Computed values

| crystal | symmetry | method | density [g/cm³] | energy above competing phases [meV/atom] | cohesive energy [eV/atom] | states at Fermi level [per eV per atom] |
|---|---|---|---|---|---|---|
| Mn3GeC | Pm-3m | r²SCAN | 6.48 | 40 | 4.33 | 0.67 |